At the HSE level, Ta2Co in I4/mcm shows an electronic density of states near the Fermi level (within about 0.2 eV) of 0.643 states/eV per atom.
According to BLYP, VB3(0 0 1) in C2/m, monoclinic (5.5-Å-thick slab) has an electronic density of states near the Fermi level (within about 0.2 eV) of 0.180 states/eV per atom.
According to DFT-LDA, Sn2Zn2Y(0 0 1) in Cmcm, orthorhombic (6.5-Å-thick slab) (remark: doubtful) has an electronic density of states near the Fermi level (within about 0.2 eV) of 0.708 states/eV per atom.
According to HSE, the (11-20) surface of ZrCuGa in P-6m2 (6.2 Å film) has an electronic density of states near the Fermi level (within about 0.2 eV) of 0.506 states/eV per atom.
At the r²SCAN level, In3Ti4Hf2(1 0 0) in C2/m, monoclinic (20.7-Å-thick slab) shows an electronic density of states near the Fermi level (within about 0.2 eV) of 0.843 states/eV per atom.
According to HISS, W4VNb5(1 0 1) in P4/mmm, tetragonal (9.4-Å-thick slab) has an electronic density of states near the Fermi level (within about 0.2 eV) of 0.680 states/eV per atom.
At the r²SCAN level, FeAgO2(0 0 1) in C2/c, monoclinic (5.0-Å-thick slab) shows an electronic density of states near the Fermi level (within about 0.2 eV) of 0.457 states/eV per atom, a spin polarisation near the Fermi level of -72.18 % and a largest single-site spin moment (m_max) of 2.785 μ_B.
At the SOGGA level, Rh3Ir in Pmmm, orthorhombic shows an electronic density of states near the Fermi level (within about 0.2 eV) of 1.220 states/eV per atom and an average electron speed at the Fermi level of 4.332 10⁵ m/s.
At the GGA-PBEsol level, AlIr2Mg2(1 0 0) in Immm, orthorhombic (7.8-Å-thick slab) shows an electronic density of states near the Fermi level (within about 0.2 eV) of 0.676 states/eV per atom.
According to HSE, Pt4CoV5 in P4/mmm, tetragonal has an electronic density of states near the Fermi level (within about 0.2 eV) of 0.569 states/eV per atom.
At the r2SCAN+SOC level, GaZn4Au in P4/mmm, tetragonal shows an electronic density of states near the Fermi level (within about 0.2 eV) of 0.221 states/eV per atom.
At the DFT-LDA level, FeRuSi(1 0 0) in Cmcm, orthorhombic (3.8-Å-thick slab) (remark: doubtful) shows an electronic density of states near the Fermi level (within about 0.2 eV) of 1.366 states/eV per atom.
According to r2SCAN+SOC, ZrV3C4 in R-3m has an electronic density of states near the Fermi level (within about 0.2 eV) of 0.479 states/eV per atom.
According to SOGGA, InAuHf(1 1 0) in I4/mmm, tetragonal (9.5-Å-thick slab) has an electronic density of states near the Fermi level (within about 0.2 eV) of 0.527 states/eV per atom.
At the HSE level, CoCr2 in I4/mmm, tetragonal shows an electronic density of states near the Fermi level (within about 0.2 eV) of 0.402 states/eV per atom and an average electron speed at the Fermi level of 5.470 10⁵ m/s.
According to DFT-LDA, AlAg2(0 1 0) in P21/m, monoclinic (7.5-Å-thick slab) has an electronic density of states near the Fermi level (within about 0.2 eV) of 0.280 states/eV per atom.
At the r²SCAN level, a film, in (001) orientation, of In6Ir4Ba (approximately 10 Å thick, indexed in the ordered unit cell, with Al on the outermost In sites) shows an electronic density of states near the Fermi level (within about 0.2 eV) of 0.625 states/eV per atom.
At the optB88-vdW level, WVNb2C3(11-20) in R3m, rhombohedral (4.6-Å-thick slab) shows an electronic density of states near the Fermi level (within about 0.2 eV) of 0.782 states/eV per atom.
According to r2SCAN+D3(BJ)-ATM, InSc2N(0 0 1) in Cmcm, orthorhombic (4.5-Å-thick slab) has an electronic density of states near the Fermi level (within about 0.2 eV) of 0.551 states/eV per atom.
At the HISS level, HfCoFeSi2 in I-4m2, tetragonal shows an electronic density of states near the Fermi level (within about 0.2 eV) of 0.247 states/eV per atom.
At the GGA-PBEsol level, Sn3Co2(0001) in P63/mmc, hexagonal (12.6-Å-thick slab) shows an electronic density of states near the Fermi level (within about 0.2 eV) of 0.682 states/eV per atom.
At the r²SCAN level, the (100) surface of Sn3Si6C in Imm2 (7.8 Å film) shows an electronic density of states near the Fermi level (within about 0.2 eV) of 0.166 states/eV per atom.
According to SCAN+rVV10, WV2TiN2 in Imm2, orthorhombic has an electronic density of states near the Fermi level (within about 0.2 eV) of 0.706 states/eV per atom.
At the MGGAC level, Pt3B2(10-10) in R-3c, rhombohedral (5.1-Å-thick slab) (remark: doubtful) shows an electronic density of states near the Fermi level (within about 0.2 eV) of 0.293 states/eV per atom.
According to HSE, the (001) surface of Ag4Cu in C2/c (4.6 Å film) (remark: doubtful) has an electronic density of states near the Fermi level (within about 0.2 eV) of 0.220 states/eV per atom.
At the rMS-RPBEl level, Y2Zn2Al in P4/mbm shows an electronic density of states near the Fermi level (within about 0.2 eV) of 0.848 states/eV per atom.
At the HSE level, Ga2AsSb(1 0 0) in P21, monoclinic (11.4-Å-thick slab) shows an electronic density of states near the Fermi level (within about 0.2 eV) of 0.170 states/eV per atom.
At the DFT-LDA level, GaPdY2(1 1 0) in P4/mmm, tetragonal (12.4-Å-thick slab) (remark: doubtful) shows an electronic density of states near the Fermi level (within about 0.2 eV) of 0.699 states/eV per atom.
According to r²SCAN, Cu2CoZr(1 0 0) in I4/mmm, tetragonal (5.4-Å-thick slab) has an electronic density of states near the Fermi level (within about 0.2 eV) of 0.447 states/eV per atom, a spin polarisation near the Fermi level of -43.13 % and a largest single-site spin moment (m_max) of 1.881 μ_B.
According to vdW-DF-C09, Ga6Sr(1 0 1) in P4/nbm, tetragonal (11.9-Å-thick slab) has an electronic density of states near the Fermi level (within about 0.2 eV) of 0.331 states/eV per atom.
At the LDA (VWN) level, L12 Al3Ti(1 1 1) (9.1-Å-thick slab) shows an electronic density of states near the Fermi level (within about 0.2 eV) of 0.431 states/eV per atom.
According to r2SCAN+SOC, Cu5In in Cmmm has an electronic density of states near the Fermi level (within about 0.2 eV) of 0.304 states/eV per atom.